When a Zn atom (bonded to 4 O; 3.94 Å from the defect) at an O vacancy (charge +2; the missing O was bonded to 1 Ga and 2 Zn; nearest metals Zn at 2.3 Å, Zn at 3.0 Å, Ga at 3.4 Å, Zn at 3.5 Å and Ga at 3.6 Å) in InGaZnO4 in the amorphous state is calculated with DFT-r2SCAN (remark: such values missed their lab check; a learned potential made the glass; includes a lasting rearrangement of the glass; the sign means little, as η is near 1), the quadrupole coupling C_Q of ⁶⁷Zn is 24.1 MHz and the field-gradient asymmetry η is 1.